{"compound": "(101) surface of α-cristobalite SiO₂ with 4.9 Q³ silanols/nm²", "system": "band of the bend of CH bonded to two C and Hf (mixed with the C-C stretch of CH bonded to two C and Hf; the 3rd highest in wavenumber of 5 such; 2 modes per cell) at the reacting site after the step O-Hf(C5H5)(NMe2)(OH)* + H2O → O-Hf(C5H5)(OH)2* + HNMe2 (earlier: HfCp(NMe2)3 binds at O-H and loses NMe2 as HNMe2, then H2O replaces the grafted group's NMe2 with OH, releasing HNMe2), 1.6 nm² supercell", "method": "DFT (PBEsol)", "remark": "not checked against measurements; the product may have lower forms; rough, from few k-points", "IR intensity per cell summed over both in-plane directions [km/mol]": 30}